Simulation summary

We ran r2SCAN+rVV10//rev-vdW-DF2 on the reaction Co(tmeda)Cl2* → Co(CH3N(CH3)CH2CHN(CH3)CH3)Cl2* + H* on Si-terminated CoSi2(111) (tmeda: tetramethylethylenediamine) (remark: the same calculation in rev-vdW-DF2 missed its lab check; the barrier may be far too high, as the path may not begin at the reactant's lowest pose; only an estimate, as no saddle converged) and found that its E_a from the adsorbed reactant is 1.46 eV and its transition-state level on the energy profile, with the gas-phase reactant as zero is -0.84 eV.
When the reaction Ir(acac)3* → Ir(CH₃C(O)CC(CH₃)O)(acac)2* + H* on Ir(211) predosed with 2.2 B per nm² (1.82 nm² cell, acac: acetylacetonate) is calculated with r2SCAN+rVV10//rev-vdW-DF2 (remark: the same calculation in rev-vdW-DF2 missed its lab check on clean surfaces' barriers; the clean surface was searched harder than the layer), the change in apparent activation energy relative to the clean surface, both measured from the gas phase is 0.96 eV.
We ran r2SCAN+rVV10 with HSE06 band edges on interstitial Na in Ge4SeS3 (P-1) (an ordered alloy) (remark: the carriers may be the host's own; a lower state may be missing; a further charge may be stable) and found that its stable dopant charge state q (the only one) is 1 e.
When a Mn substitutional on In in bixbyite diindium trioxide (Ia-3, #206) (site In (C2), q = +2, 2 unpaired electrons, free-carrier scattering off, N_def = 1×10²⁰/cm³) is calculated with PBEsol (partly with r2SCAN force constants) + T-matrix and Boltzmann transport (remark: the same calculation in r2SCAN missed its lab check on dopants that give free carriers; the defect's scattering is probably a little low; leaves out scattering by the defect's spin or reorientation), the lattice thermal conductivity at room temperature with a boundary scattering length of 20 nm is 3.18 W/(m·K), the lattice thermal conductivity at room temperature with a boundary scattering length of 100 nm is 5.18 W/(m·K) and the lattice thermal conductivity at room temperature with a boundary scattering length of 1000 nm is 8.76 W/(m·K).
When an In atom (bonded to 6 O; 3.23 Å from the defect) at an O vacancy with one H 4.1 Å away (charge -1; as H on metal; the missing O was bonded to 2 Ga and 1 Zn; the metals nearest to the vacant site are In at 2.0 Å, In at 2.1 Å, In at 2.4 Å, Ga at 2.8 Å and Ga at 3.5 Å) in amorphous-phase InGaZnO₄ is calculated with HSE06 on r2SCAN geometries (remark: such values missed their lab check, which had only other elements; a learned potential made the glass; it may ionize in a larger cell; metals trap two of the electrons, and in HSE06 such forms are almost never as stable as charge +1), the ¹¹⁵In C_Q is 177 MHz.
When an O atom (bonded to 3 In; 3.31 Å from the defect) at an O vacancy (charge +2; the missing O was bonded to 1 In and 2 Ga; nearest metals Ga at 2.6 Å, In at 2.7 Å, In at 2.9 Å, Ga at 2.9 Å and Ga at 3.5 Å) in indium gallium oxide (amorphous, 2 In per 1 Ga) is calculated with HSE06 on r2SCAN geometries (remark: such values missed their lab check; a learned potential made the glass; includes a lasting rearrangement of the glass), the electric quadrupole coupling constant C_Q of the O-17 nucleus is 5.48 MHz.
We ran r2SCAN+rVV10 on 1.9 Br/nm² adsorbed on the initially bare 4H-SiC (11-20) surface (cell area 1.07 nm²) and found that its mean Bader charge before modification of surface Si bonded to 1 Br of the added atoms is 2.76 e, its Q_Bader (mean, after modification) of surface Si bonded to 1 added Br is 2.87 e, its mean d(Si–C) of intact back bonds, pre-modification, surface Si receiving 1 added Br is 1.796 Å and its average length of the unbroken Si–C back bonds after surface modification, for surface Si atoms with 1 added Br attached is 1.871 Å.
When the gas-phase proton-transfer reaction Ti(CH₃O)₂F₂ + CH₃OH → Ti(CH₃O)₃F + HF is calculated with PBE0-D3(BJ)//ωB97X-D3(BJ) (remark: the same calculation in ωB97M-V missed its lab check on activation energies; the saddle lies below the separated products), the Δ‡H at 298 K (singlet PES, referenced to separated reactants) is 14.7 kJ/mol.